amorphous InGaZnO4 (cooled at 270 K/ps), Zn atom (bonded to 4 O; 3.65 Å from the defect) at interstitial H (charge -1; as a hydroxyl; nearest metals Zn at 2.4 Å, Ga at 2.4 Å, Ga at 2.5 Å, In at 2.7 Å and Zn at 2.7 Å); LAK on r²SCAN geometries (remark: such values missed their lab check; a learned potential made the glass; the structure isn't a minimum in HSE06; it may ionize in a larger cell; metals trap two of the electrons, and in HSE06 such forms are almost never as stable as charge +1); ⁶⁷Zn quadrupolar coupling constant C_Q: 21.8 MHz